| formula | space group | functional | remark | near-Fermi-level density of states (DOS, window half-width ≈ 0.4 eV) [states/eV per atom] |
|---|---|---|---|---|
| ordered Ta1.5Nb0.5Ru | P1, triclinic | r²SCAN+SOC | doubtful: the cells may differ in a second way, such as a distortion that only some of them made, so their differences needn't come from the stated change | 0.699 |